DFT results

Compound & Space group & System & Theory & Result & measured \\
\hline
orthorhombic TiW$_2$Pt & Ama2 & - & PET-OMAD-S (machine-learned potential) & lowest zone-center optical phonon frequency (negative if imaginary) 80.42 cm-1 & - \\
monoclinic Ca$_2$AlF$_8$ & C2/m & - & SevenNet-0 (machine-learned potential) & lowest zone-center optical phonon frequency (negative if imaginary) 71.88 cm-1 & - \\
rhombohedral CdPbF$_6$ & R$\bar{3}$ & +3% biaxial strain in the (0001) plane & GGA-PBEsol & lowest zone-center optical phonon frequency (negative if imaginary) 82.75 cm-1 & - \\
monoclinic Hg$_3$HfTi$_2$N$_6$ & C2/m & - & GGA-PBEsol & lowest zone-center optical phonon frequency (negative if imaginary) -30.94 cm-1 & - \\
BaLuPd2Ga2 & P-3m1 & - & PET-MAD-S 1.6 (machine-learned potential) & lowest zone-center optical phonon frequency (negative if imaginary) 54.36 cm-1 & - \\
MgZn4Se2Te3 & R3m & on the lattice of MgCd4Se2Te3 & PET-OMat-S (machine-learned potential) & lowest zone-center optical phonon frequency (negative if imaginary) 29.04 cm-1 & - \\
B2 CoGa & - & +2% uniaxial strain along [001], other dimensions held & PET-OMAD-S (machine-learned potential) & lowest zone-center optical phonon frequency (negative if imaginary) 225.7 cm-1 & - \\
cubic ZnNi$_2$Sb & Fm$\bar{3}$m & - & LDA & lowest zone-center optical phonon frequency (negative if imaginary) 135.5 cm-1 & - \\
Sn5ZnS3Se3 & R3 & on the lattice of Cd5ZnS3Se3 & r²SCAN & lowest zone-center optical phonon frequency (negative if imaginary) -71.65 cm-1 & - \\
monoclinic YSc$_3$O$_8$ & Cm & +1.6% biaxial strain in the (010) plane & r²SCAN & lowest zone-center optical phonon frequency (negative if imaginary) 146.4 cm-1; mean high-frequency relative permittivity 4.333; orientationally averaged refractive index in the long-wavelength limit 2.082 & - \\
monoclinic VSeCl & C2/m & - & rVV10 & lowest zone-center optical phonon frequency (negative if imaginary) 94.69 cm-1 & - \\
tetragonal Tl$_2$CdF$_4$ & I4/mmm & on the lattice of Tl2ZnF4 & r²SCAN & lowest zone-center optical phonon frequency (negative if imaginary) -95.94 cm-1; mean high-frequency relative permittivity 3.518; orientationally averaged refractive index in the long-wavelength limit 1.876; extraordinary minus ordinary refractive index 0.003 & - \\
NaAg3TiSe4 & P-43m & - & GGA-PBEsol & lowest zone-center optical phonon frequency (negative if imaginary) 34.19 cm-1; mean high-frequency relative permittivity 6.299; orientationally averaged refractive index in the long-wavelength limit 2.510; extraordinary minus ordinary refractive index 0.000 & - \\
trigonal Ta$_4$WC$_2$N$_3$ & P3m1 & - & SevenNet-0 (machine-learned potential) & lowest zone-center optical phonon frequency (negative if imaginary) 44.60 cm-1 & - \\
monoclinic Y$_2$Sc$_2$Se$_3$S & Pm & -3% biaxial strain in the (001) plane & PET-OMat-S (machine-learned potential) & lowest zone-center optical phonon frequency (negative if imaginary) 97.22 cm-1 & - \\
hexagonal yttrium disilicide & - & - & LDA & lowest zone-center optical phonon frequency (negative if imaginary) 129.9 cm-1 & - \\
tetragonal YZrZn$_2$ & P4/mmm & - & SevenNet-0 (machine-learned potential) & lowest zone-center optical phonon frequency (negative if imaginary) 90.17 cm-1 & - \\
monoclinic CdHg$_3$O$_4$ & Pm & -1% biaxial strain in the (010) plane & rVV10 & lowest zone-center optical phonon frequency (negative if imaginary) -55.32 cm-1 & - \\
rhombohedral Y$_2$CS & R3m & - & GGA-PBEsol & lowest zone-center optical phonon frequency (negative if imaginary) 140.5 cm-1 & - \\
tetragonal Ti$_3$Au & P4/mmm & +1% biaxial strain in the (001) plane & HSE & lowest zone-center optical phonon frequency (negative if imaginary) 101.8 cm-1 & - \\
rhombohedral SbN$_9$ & R$\bar{3}$ & - & HSE06+D3(BJ) & lowest zone-center optical phonon frequency (negative if imaginary) 62.56 cm-1 & - \\
tetragonal MnRh$_2$Al$_3$ & P4/mmm & +1.5% biaxial strain in the (001) plane, other dimensions held & SevenNet-0 (machine-learned potential) & lowest zone-center optical phonon frequency (negative if imaginary) 96.68 cm-1 & - \\
o-hafnia & Pca2$_1$ & at 5 GPa & r²SCAN & lowest zone-center optical phonon frequency (negative if imaginary) 130.6 cm-1; isotropic average of the lattice thermal conductivity tensor at 300 K 14.86 W/(m K); lattice thermal conductivity (κ$_{xx}$ + κ$_{yy}$ + κ$_{zz}$)/3 at 300 K with one isotope per element 14.92 W/(m K) & HfO2 (phase not stated) at ambient pressure: thermal conductivity = 1.73 W/(m K) (ceramic, density 9.0 g/cm3) \\
Al4Sb3As & R-3m & - & SOGGA & lowest zone-center optical phonon frequency (negative if imaginary) 63.51 cm-1 & - \\